First-principles data

compound  theory  remark  result
crystalline Ta3NbC4/a-HfO2 interface, with 4.5 interfacial O atoms per nm²  r2SCAN meta-GGA  a learned potential made the glass  work function of the parted electrode 5.135 eV
Ti3Tl/a-ZrO2 interface  r2SCAN meta-GGA  a learned potential made the glass  work function of the parted electrode 3.510 eV; unrelaxed work of separation 2.917 J/m²
crystalline IrV on amorphous ZrO2 with 7 O/nm² between them  r2SCAN meta-GGA  a learned potential made the glass  work function of the parted electrode 5.935 eV; unrelaxed work of separation 3.252 J/m²
crystalline MoAlC2/a-HfO2 interface, with 2 interfacial O atoms per nm²  r2SCAN meta-GGA  a learned potential made the glass  work function of the parted electrode 4.902 eV; unrelaxed work of separation 3.184 J/m²
Co3Lu/a-HfO2 interface  r2SCAN meta-GGA  a learned potential made the glass  work function of the parted electrode 3.185 eV; unrelaxed work of separation 3.261 J/m²
largely disordered AlHf/a-ZrO2 interface, with 4.5 interfacial O atoms per nm²  r2SCAN meta-GGA  a learned potential made the glass  work function of the parted electrode 3.958 eV
crystalline Al3W on amorphous ZrO2 with 4.5 O/nm² between them  r2SCAN meta-GGA  a learned potential made the glass  work function of the parted electrode 4.295 eV; unrelaxed work of separation 2.632 J/m²
Pd3Sr on amorphous HfO2  r2SCAN meta-GGA  a learned potential made the glass  work function of the parted electrode 2.759 eV; unrelaxed work of separation 2.180 J/m²
largely disordered lanthanum/a-ZrO2 interface, with 7 interfacial O atoms per nm²  r2SCAN meta-GGA  a learned potential made the glass  work function of the parted electrode 2.765 eV
crystalline Ta3Ni on amorphous HfSiO4 with 2 O/nm² between them  r2SCAN meta-GGA  a learned potential made the glass  work function of the parted electrode 4.394 eV; unrelaxed work of separation 2.426 J/m²
CaW on amorphous Al2O3  r2SCAN meta-GGA  a learned potential made the glass  work function of the parted electrode 2.807 eV; unrelaxed work of separation 2.626 J/m²
crystalline VWC2/a-HfO2 interface, with 4.5 interfacial O atoms per nm²  r2SCAN meta-GGA  a learned potential made the glass  work function of the parted electrode 5.395 eV
crystalline Rh3Hf/a-HfO2 interface, with 7 interfacial O atoms per nm²  r2SCAN meta-GGA  a learned potential made the glass  work function of the parted electrode 4.900 eV; unrelaxed work of separation 3.263 J/m²
gold/a-Al2O3 interface  r2SCAN meta-GGA  a learned potential made the glass  work function of the parted electrode 5.136 eV; unrelaxed work of separation 0.398 J/m²
crystalline Zr3AlC4/a-Al2O3 interface, with 2 interfacial O atoms per nm²  r2SCAN meta-GGA  a learned potential made the glass  work function of the parted electrode 4.245 eV; unrelaxed work of separation 2.967 J/m²
crystalline AuMo on amorphous HfO2 with 7 O/nm² between them  r2SCAN meta-GGA  a learned potential made the glass  work function of the parted electrode 5.533 eV; unrelaxed work of separation 3.013 J/m²
largely disordered BePd/a-ZrO2 interface, with 4.5 interfacial O atoms per nm²  r2SCAN meta-GGA  a learned potential made the glass  work function of the parted electrode 4.847 eV
crystalline Ni3Tc/a-Al2O3 interface, with 7 interfacial O atoms per nm²  r2SCAN meta-GGA  a learned potential made the glass  work function of the parted electrode 5.908 eV; unrelaxed work of separation 1.920 J/m²
crystalline Zr3MoN4/a-Al2O3 interface  r2SCAN meta-GGA  a learned potential made the glass  work function of the parted electrode 2.561 eV; unrelaxed work of separation 1.831 J/m²
crystalline CdTi/a-Al2O3 interface, with 2 interfacial O atoms per nm²  r2SCAN meta-GGA  a learned potential made the glass  work function of the parted electrode 4.137 eV; unrelaxed work of separation 2.805 J/m²
crystalline Ti3WC4/a-ZrO2 interface, with 2 interfacial O atoms per nm²  r2SCAN meta-GGA  a learned potential made the glass  work function of the parted electrode 5.295 eV; unrelaxed work of separation 3.088 J/m²
CrRu on amorphous ZrO2  r2SCAN meta-GGA  a learned potential made the glass  work function of the parted electrode 4.214 eV; unrelaxed work of separation 2.684 J/m²
crystalline TaVN2/a-HfO2 interface, with 7 interfacial O atoms per nm²  r2SCAN meta-GGA  a learned potential made the glass  work function of the parted electrode 6.684 eV
Zr3Al/a-HfSiO4 interface  r2SCAN meta-GGA  a learned potential made the glass  work function of the parted electrode 3.311 eV; unrelaxed work of separation 2.330 J/m²
Os3Zn/a-Al2O3 interface  r2SCAN meta-GGA  a learned potential made the glass  work function of the parted electrode 4.311 eV; unrelaxed work of separation 1.296 J/m²
crystalline TaAlC2/a-Al2O3 interface, with 4.5 interfacial O atoms per nm²  r2SCAN meta-GGA  a learned potential made the glass  work function of the parted electrode 4.823 eV
InOs/a-ZrO2 interface  r2SCAN meta-GGA  a learned potential made the glass  work function of the parted electrode 4.134 eV; unrelaxed work of separation 0.431 J/m²
crystalline MoTiC2/a-HfSiO4 interface, with 2 interfacial O atoms per nm²  r2SCAN meta-GGA  a learned potential made the glass  work function of the parted electrode 5.193 eV; unrelaxed work of separation 1.508 J/m²
Al3Ir/a-Al2O3 interface  r2SCAN meta-GGA  a learned potential made the glass  work function of the parted electrode 4.120 eV; unrelaxed work of separation 1.707 J/m²
SnY on amorphous ZrO2  r2SCAN meta-GGA  a learned potential made the glass  work function of the parted electrode 3.037 eV; unrelaxed work of separation 2.527 J/m²
TcSi3/a-ZrO2 interface  r2SCAN meta-GGA  a learned potential made the glass  work function of the parted electrode 4.757 eV; unrelaxed work of separation 1.779 J/m²
crystalline Cu3Ni/a-Al2O3 interface, with 7 interfacial O atoms per nm²  r2SCAN meta-GGA  a learned potential made the glass  work function of the parted electrode 5.841 eV; unrelaxed work of separation 2.709 J/m²